compound	symmetry	method	cell volume per atom [Å3/atom]
LaRuSiO5	C2/c	r2SCAN+rVV10	12.1